Simulation summary

compound & symmetry & case & functional & remark & result \\
\hline
oxygen vacancy near the interface between a HfO2/SiO2 stack and Si0.75Ge0.25(001) strained to the silicon lattice & - & 1.3 Å into the amorphous SiO2 from interface 1, the upper (001) face of Si0.75Ge0.25 against SiO2, at a site bonded to 2 Si & HSE & one site in one model; one charge is only metastable; not converged with the cell's size; this method missed its lab check; includes rebonding & mass-weighted displacement ΔQ between the charge states (+1/0) 16.3 amu^½ Å \\
product-side complex on the gas-phase silylation pathway from Rh(CH2CHCH2)3 + Si2Cl6 to Rh(CH2CHCH2)2(SiCl3) + SiCl3CH2CHCH2 & - & singlet & ωB97X-D3(BJ) & - & entropy at 298 K and 1 bar relative to the separated reactants -196.9 J/(mol K); total Hirshfeld charge on the first reactant's atoms 0.21 e \\
2H-WSe2 & P6_3/mmc, #194 & Re_W–v_Se pair, 2H polytype, at the measured lattice, charge +1 & r²SCAN & such values missed their lab check, which had only other elements & initial-state W 4f binding-energy shift from the perfect crystal (mean over 2 atoms 2.5 Å from the defect's centre) 0.56 eV; initial-state Se 3d binding-energy shift from the perfect crystal (mean over 2 atoms 2.6 Å from the defect's centre) 0.57 eV; initial-state Se 3d binding-energy shift from the perfect crystal (one atom 2.7 Å from the defect's centre) 0.51 eV; initial-state Se 3d binding-energy shift from the perfect crystal (mean over 2 atoms 3.4 Å from the defect's centre) 0.38 eV; initial-state W 4f binding-energy shift from the perfect crystal (mean over 2 atoms 3.5 Å from the defect's centre) 0.47 eV; initial-state Se 3d binding-energy shift from the perfect crystal (mean over 2 atoms 3.5 Å from the defect's centre) 0.68 eV \\
the reaction Co(CH3N(CH2)CH2CH2N(CH3)CH3)Cl2* → CoCl2* + CH3N(CH2)CH2CH2N(CH3)CH3* on Co/Si-terminated CoSi2(110) & - & - & optB88-vdW//rev-vdW-DF2 & the same calculation in rev-vdW-DF2 missed its lab check & activation barrier from the adsorbed reactant 0.37 eV \\
SiF3* → SiF2* + F* on Rh(100) & - & - & rev-vdW-DF2 & - & Si-F distance in the transition state (breaking bond) 2.42 Å; magnitude of the transition state's imaginary frequency (rigid slab) 128 cm-1; net Bader charge on the adsorbate in the transition state -0.14 e; zero-point correction to the forward barrier -0.04 eV \\
bilayer of ZrSSe (Se-Zr-S from the bottom) on ZrSSe (S-Zr-Se from the bottom) in AbC CbA stacking & - & sites lettered from the bottom, anions in capitals & rev-vdW-DF2 & not checked against measurements; sensitive to the choice of valence shells & energy relative to AbC AcB stacking 71.94 meV per unit cell; interlayer spacing between the facing atomic planes 3.604 Å \\
reconstruction of the clean β-phase Si3N4 (0001) face, with 2.7 N removed per nm² and 3 Br put in place of each & - & reaction N(surface) + 3/2 Br2(g) → 3 Br(surface) + 1/2 N2(g), 1.50 nm² cell & HSE06//r²SCAN+rVV10 & not checked against measurements; a rebuilt layer, which a real surface needn't reach; its edge-sharing tetrahedra may be unusually reactive & mean reaction energy (from zero up to this coverage) -5.02 eV \\
AlH3(N(CH3)3) adsorbed on Al/Sc-terminated Al3Sc(111) precovered with 7.7 Br per nm² & - & 1.16 nm² cell & optB88-vdW//rev-vdW-DF2 & a rough estimate, and no saddle; the path's top lies elsewhere & energy to press the molecule through the layer, relative to the gas 0.24 eV \\